First-principles data

DFT (r2SCAN) predicts that a (100) slab of perovskite strontium hafnium sulfide (Pnma) (7.0 Å thick) has a specific surface energy of 0.6 J/m^2.

DFT-PBEsol gives a (010) slab of Ru₃Pt₂Ag (Cm) (5.4 Å thick) a specific surface energy of 2.5 J/m^2.

GAM predicts that a (101) slab of Zr₄TiZn (P4/mmm) (6.0 Å thick) (remark: doubtful: it includes the strain energy of another functional's geometry) has a specific surface energy of 2.1 J/m^2.

PET-OMat-S (machine-learned potential) gives a (112̄0) slab of Sr₃Ni₃Ga₄ (R3m) (20.5 Å thick) a specific surface energy of 0.8 J/m^2.

hybrid DFT (HSE06) gives a (112̄0) slab of Hf₄C₂SiGe (P6̄m2) (6.5 Å thick) (remark: doubtful: it includes the strain energy of another functional's geometry) a specific surface energy of 2.3 J/m^2.

HISS+SOC predicts that the (100) surface of SrZnBiSb (I4/mmm) (4.5 Å film) (remark: doubtful: it includes the strain energy of another functional's geometry) has a specific surface energy of 0.4 J/m^2.

DFT (r2SCAN) gives the (101) surface of CaTaIr (P4/nmm) (7.5 Å film) a specific surface energy of 1.6 J/m^2.

HSE03 gives a (100) slab of BaCaPt (P4/nmm) (11.8 Å thick) (remark: doubtful: it includes the strain energy of another functional's geometry) a specific surface energy of 0.4 J/m^2.

hybrid DFT (HSE06) gives a (010) slab of La₃Ru₂Cu₄ (C2/m) (4.2 Å thick) (remark: doubtful: it includes the strain energy of another functional's geometry) a specific surface energy of 0.9 J/m^2.

SevenNet-l3i5 (machine-learned potential) predicts that a (112̄0) slab of RuPt (P6̄m2) (4.1 Å thick) has a specific surface energy of 2.0 J/m^2.

DFT (r2SCAN) predicts that a (001) slab of InAs (indium arsenide) (P4₂/mnm) (4.3 Å thick) has a specific surface energy of 0.5 J/m^2. Experiment gives InAs (F-43m) a surface energy of 0.43 J/m² (single crystal, (110) face, indentation).

AM05 gives a (101̄1) slab of Ag₃Te (P6₃/mmc) (10.6 Å thick) (remark: doubtful: it includes the strain energy of another functional's geometry) a specific surface energy of 0.3 J/m^2.

r²SCAN-L predicts that a (101̄1) slab of Sc₄Ir₂Pt (R3̄m) (7.7 Å thick) (remark: doubtful: it includes the strain energy of another functional's geometry) has a specific surface energy of 1.7 J/m^2.

r²SCAN+SOC gives the (110) surface of V2WRh (P4/mmm) (6.4 Å film) (remark: doubtful: it includes the strain energy of another functional's geometry) a specific surface energy of 2.8 J/m^2.

DFT (r2SCAN) predicts that the (100) surface of LaCuAlSi2 (I-4m2) (6.1 Å film) has a specific surface energy of 1.1 J/m^2.

DFT (r2SCAN) gives a (101̄0) slab of In₃PAs₂ (P3̄m1) (3.4 Å thick) a specific surface energy of 0.5 J/m^2.

DFT-PBEsol predicts that a (001) slab of Pd₄Au (Immm) (13.9 Å thick) has a specific surface energy of 2.1 J/m^2.

hybrid DFT (HSE06) gives a (110) slab of RhInBi (F4̄3m) (16.0 Å thick) (remark: doubtful: it includes the strain energy of another functional's geometry) a specific surface energy of 0.8 J/m^2.

DFT (r2SCAN) gives a (112̄0) slab of TiRu₃Al₂ (P3̄m1) (8.5 Å thick) a specific surface energy of 2.5 J/m^2.

DFT-PBEsol predicts that the (100) surface of AgPS (Pnma) (5.9 Å film) has a specific surface energy of 0.3 J/m^2.

DFT (LDA) predicts that a (100) slab of In₆PSb₅ (C2) (6.8 Å thick) (remark: doubtful: it includes the strain energy of another functional's geometry) has a specific surface energy of 0.6 J/m^2.

EAM (force field) predicts that a (110) slab of Ag₄Al (I4/m) (9.0 Å thick) has a specific surface energy of 1.1 J/m^2.

DFT-PBEsol gives a (110) slab of ZnO (zinc oxide) (I4/m) (11.6 Å thick) a specific surface energy of 0.5 J/m^2.

DFT-PBEsol predicts that a (100) slab of MgAg₃ZnGa (P2₁/m) (14.8 Å thick) has a specific surface energy of 1.1 J/m^2.